Calculated properties

Compound; Case; Theory; Remark; ¹⁷⁷Hf A-tensor eigenvalue of smallest magnitude [MHz]; Hafnium-177 hyperfine interaction tensor eigenvalue with the middle absolute value [MHz]; Largest-magnitude principal value of the ¹⁷⁷Hf hyperfine tensor [MHz]
monoclinic hafnia; hafnium-site tin complexed with hafnium-site aluminum, charge 0, spin 1/2, about C1 symmetry, nucleus: Hf with 7 O at 2.03 to 2.28 Å, 2.28 Å from the atom with the most spin; hybrid DFT (HSE06); "a lower, rearranged state exists; the isotropic part lacks core polarization"; -14.6; -15.1; -17.3